First-principles data

## SrTh3N4 in #166
r²SCAN results
bulk modulus K: 149 GPa

## GeSe2 in P21/c
a fit to the RPA's screening (on r²SCAN's bands) results
screening parameter μ: 1.17 Å⁻¹

## Mo2Be3Si in #212
r²SCAN results
mean atomic volume: 10.9 Å³/atom

## MgVOsIr in #216, (110) surface
r²SCAN results
work function: 4.44 eV

## ZrTi2N3 in P3112
r²SCAN results
ρ_calc: 6.08 g cm⁻³
formation energy with respect to competing phases: 62 meV atom⁻¹
E_coh: 6.79 eV per atom
density of states at the Fermi energy: 0.41 per eV per atom

## kusachiite (Bi2CuO4)
r²SCAN+U, quasi-harmonic to first order results
directionally averaged coefficient of linear thermal expansion α_L at 300 K from r2SCAN+U: 8.5 ppm/K
mean α_L (r²SCAN+U, 300–1000 K): 9.3 ppm/K
thermodynamic Grüneisen parameter at 300 K from r2SCAN with a Hubbard U correction: 0.68
(∂p/∂T)_V (300 K, r2SCAN+U): 1.53 MPa/K

## InWO3 in Fd-3m
r²SCAN results
ρ_calc: 8.03 g cm⁻³
E_coh: 5.56 eV per atom
density of states at the Fermi energy: 0.517 per eV per atom

## CuMgBeAlS4 in #7
r²SCAN results
self-trapping energy E_ST for electrons: 0.03 eV
self-trapped electron level depth: 1.23 eV

## SrCaY2Co2Ru2Si4 in #17
r²SCAN results
maximum atomic magnetic moment μ_max: 0.11 μB
μ_0M_s: 0.03 T
Fermi-level spin polarization magnitude: 12 %
energy advantage of parallel spin alignment over the best alternative arrangement: 7 meV per magnetic atom

## Y3IrTe2 in C2/m
r²SCAN results
ρ_calc: 7.07 g cm⁻³
formation energy with respect to competing phases: 37 meV atom⁻¹
E_coh: 5.36 eV per atom
density of states at the Fermi energy: 0.55 per eV per atom

## CoAl3O6 in #206
r²SCAN results
bulk modulus K: 243 GPa

## Fe4SnSb3 in #38
r²SCAN results
heat of formation: 0.09 eV per atom

## Na2Ba9Sn3O4 in #65
r²SCAN+rVV10 results
net magnetic moment μ: 0.00 μB/atom

## beta-MnO2 in P42/mnm
r²SCAN+U results
ρ_calc: 5.21 g cm⁻³
formation energy with respect to competing phases: -71 meV atom⁻¹
lab value: density 5.03 g/cm³ (β)

## MgHg2CdTe4 in #121, (110) surface
r²SCAN+rVV10 results
specific surface energy: 0.33 J/m2

## SrNd2Co2Si3O12 in #142
r²SCAN+U results
remark: 4f moments left out; the magnetic order is undecided
maximum atomic magnetic moment μ_max: 2.65 μB
μ_0M_s: 0.00 T
energy advantage of parallel spin alignment over the best alternative arrangement: -1 meV per magnetic atom